First-principles data

| compound | case | theory | remark | result |
|---|---|---|---|---|
| the reaction AlH2I* → AlH2* + I* on Al/Ni-terminated NiAl(110) | - | harmonic transition-state theory on r2SCAN+rVV10//rev-vdW-DF2 | the same calculation in rev-vdW-DF2 missed its lab check on barriers | base-10 logarithm of the forward reaction rate constant in s⁻¹ at 200 °C 12.0; base-10 logarithm of the forward reaction rate constant in s⁻¹ at 300 °C 12.1; base-10 logarithm of the forward reaction rate constant in s⁻¹ at 400 °C 12.2; log10(k_rev/s⁻¹) at 300 °C, per site at unit coverages 10.0; log10 of the reactive sticking coefficient at 300 °C 0.0 |
| otherwise H-terminated Si(110) | band of the Si-H stretch of SiH bonded to Ge and two Si (one mode per cell) at the reacting site after the step SiH4(g) → SiH3* + H* (at two bonded surface atoms (bare Ge and bare Ge)), 1.3 nm² cell | r2SCAN+rVV10 | the product may have lower forms | harmonic vibrational frequency 2149 cm-1; 0→1 transition wavenumber (Morse oscillator estimate) 2069 cm-1; harmonic vibrational frequency upon H-to-D isotopic substitution 1545 cm-1 |